crystal	system	method	remark	result
rutile TiO₂ supercell (8 formula units) with 1 Sn substituting for Ti	epitaxial (110) film fully strained on MoO₂, monoclinic Cm phase	r2SCAN+rVV10	not checked against measurements	effective coordination number of Sn 5.9; max. Sn displacement from ideal site 0.03 angstrom; max. O displacement from ideal site 0.11 angstrom
Sn-doped BaTiO₃ perovskite (2 Sn replacing Ti per 8 f.u.)	SQS, no configurational averaging, zero stress, space group: Cm	r2SCAN+rVV10	not checked against measurements	effective coordination number of Sn 6; max. Sn displacement from ideal site 0.04 angstrom; average Ti bond length 1.943 angstrom; shortest Ti–ligand distance 1.839 angstrom; effective coordination number of Ti 5; max. Ti displacement from ideal site 0.19 angstrom
tetragonal (P42/nmc) HfO2 with Sn on 37.5% of the cation sites	stress-free, one quasi-random Hf20Sn12O64 cell	r2SCAN+rVV10	the tetragonal cell is distorted, and is tetragonal only on average	effective coordination number of Sn 5.8; average bond length of Sn 2.069 angstrom; effective coordination number of Hf 6.3; average bond length of Hf 2.124 angstrom; effective coordination number of O 3.1; average bond length of O 2.105 angstrom
antipolar orthorhombic (Pbca) Hf0.5Zr0.5O2 with Sn on 6.25% of the cation sites and uncompensated vacancies on 1.56% of the O sites	stress-free, one quasi-random Hf15Zr15Sn2O63 cell	r2SCAN+rVV10	-	effective coordination number of Sn 6.2; average bond length of Sn 2.218 angstrom; effective coordination number of Hf 6.8; average bond length of Hf 2.132 angstrom; effective coordination number of Zr 6.7; average bond length of Zr 2.145 angstrom
anatase TiO2 with 1 Sn for Ti in 8 formula units	(101) film at 0% biaxial strain, space group P-42m	r2SCAN+rVV10	not checked against measurements	effective coordination number of Sn 6; max. Sn displacement from ideal site 0.00 angstrom; max. O displacement from ideal site 0.10 angstrom
Pca21-phase ZrO₂ with tin on 6.25% of its cation sites and charge-uncompensated vacancies on 1.56% of its O sites	zero pressure, one Zr₃₀Sn₂O₆₃ SQS	r2SCAN+rVV10	-	effective coordination number of Sn 5.8; average bond length of Sn 2.198 angstrom; effective coordination number of Zr 6.6; average bond length of Zr 2.143 angstrom; effective coordination number of O 3.4; average bond length of O 2.143 angstrom
RP Ca₂SnO₄	stress-free, space group Pbca	r2SCAN+rVV10	not checked against measurements	effective coordination number of Sn 6; max. Sn displacement from ideal site 0.00 angstrom; max. O displacement from ideal site 0.59 angstrom
monoclinic (P21/c) Hf0.5Zr0.5O2 with Sn on 12.5% of the cation sites	stress-free, one quasi-random Hf14Zr14Sn4O64 cell	r2SCAN+rVV10	-	effective coordination number of Sn 6.5; average bond length of Sn 2.112 angstrom; effective coordination number of Hf 6.7; average bond length of Hf 2.127 angstrom; effective coordination number of Zr 6.7; average bond length of Zr 2.138 angstrom
monoclinic ZrO₂ (P21/c) alloyed with Sn at 6.25% of the metal sites	zero pressure, one Zr₃₀Sn₂O₆₄ SQS	r2SCAN+rVV10	-	effective coordination number of Sn 6.5; average bond length of Sn 2.113 angstrom; effective coordination number of Zr 6.7; average bond length of Zr 2.142 angstrom; effective coordination number of O 3.4; average bond length of O 2.141 angstrom
perovskite polymorph of BaSnO₃	(110) film at 0% biaxial strain, space group Pm-3m	r2SCAN+rVV10	not checked against measurements	effective coordination number of Sn 6; max. Sn displacement from ideal site 0.00 angstrom; max. O displacement from ideal site 0.00 angstrom
tin-doped Hf₀.₅Zr₀.₅O₂ in the polar Pca2_1 phase, Sn on 6.25% of cation sites	(111) layer biaxially strained by 0%, one Hf₁₅Zr₁₅Sn₂O₆₄ quasirandom cell, no configurational averaging	r2SCAN+rVV10	-	effective coordination number of Sn 6.5; average bond length of Sn 2.115 angstrom; effective coordination number of Hf 6.8; average bond length of Hf 2.132 angstrom; effective coordination number of Zr 6.8; average bond length of Zr 2.145 angstrom
Sn-doped BaTiO₃ perovskite (6 Sn replacing Ti per 8 f.u.)	one SQS supercell relaxed to zero stress, P4mm symmetry	r2SCAN+rVV10	not checked against measurements	effective coordination number of Sn 6; max. Sn displacement from ideal site 0.02 angstrom; average Ti bond length 1.954 angstrom; shortest Ti–ligand distance 1.821 angstrom; effective coordination number of Ti 5.2; max. Ti displacement from ideal site 0.15 angstrom